Simulation summary

Calculations on Cl1 Fe1 Mo1 O4 in P4/nmm, No. 129 with hybrid DFT (HSE06) (remark: not the ground state) yield a maximum site-projected spin moment of 4.177 μ_B.

Calculations on the (100) surface of SmOF in Pnma (6.1 Å film) with DFT (PBEsol) yield a maximum site-projected spin moment of 4.929 μ_B.